DFT results

Crystal  Space group  System  Functional  Remark  Cell volume per atom [A^3/atom]
Mg3ZnTe4  R-3m  -  HSE06  -  25
Ag2ZrF6  P-31m  -  r2SCAN  -  16
ordered In₀.₅GaAl₀.₅NAs  No. 6  P = 4 GPa  r²SCAN+SOC  -  17
ordered YCl₁.₅I₁.₅  No. 174  -  PET-MAD-S 1.6 (machine-learned potential)  doubtful: it relaxed to a cell whose proportions differ from the given one's by over 8%  33
AgScMg₄  No. 123  -  PET-MAD-S 1.6 (machine-learned potential)  -  21
AlB3P4  Cm  +0.8% biaxial strain in the (010) plane  r2SCAN  -  14
Y3Lu3WO12  R3  -  PBEsol  -  13
In₄NAs₂Bi  No. 82  -  HSE06  -  26
PdCoNb₄Ti₆  No. 139  under biaxial strain of +1% in the (110) plane  HSE06  -  16
ordered MoS₀.₅Te₁.₅  No. 164  -  r²SCAN+rVV10  -  24
LaRu2RhB2  Cmmm  -  BLYP  -  14
Cu₁₀RhPt  No. 12  -  r2SCAN  -  12
SrRhSn  P4/nmm  +2% uniaxial strain along [110]  PBEsol  -  25
GaRhSr₂N  No. 123  -  r2SCAN  -  22
PdRb₂H₆  No. 225  -  PBEsol  -  17
Ti3Fe2Ga  P4/mmm  -  LDA  -  13